Simulation summary

formula & space group & case & method & wavenumber of the lowest-lying optical phonon at the Brillouin zone centre (negative if imaginary) [cm^-1] \\
\hline
beta-LiAl & Fd-3m & +2% biaxial strain in the (111) plane, other dimensions held & GGA-PBE & 252.5 \\